Calculated properties

Crystal, Case, Theory, Remark, Mean cation Bader charge Q_B in cation layer 1 from the positively polarised surface [e], Mean cation Bader charge Q_B in cation layer 2 from the positively polarised surface [e], Mean cation Bader charge Q_B in cation layer 3 from the positively polarised surface [e], Mean cation Bader charge Q_B in cation layer 4 from the positively polarised surface [e], Mean cation Bader charge Q_B in cation layer 5 from the positively polarised surface [e]
unsupported (111) nanosheet comprising 5 cationic layers of orthorhombic Pca21-HfO2, "polar axis [001], coverage of 4 H2O per 45 Å² on each face, with 1 H⁺ per 45 Å² shifted from the positive face to the negative face", r2SCAN+rVV10, not checked against measurements, 2.66, 2.66, 2.66, 2.66, 2.66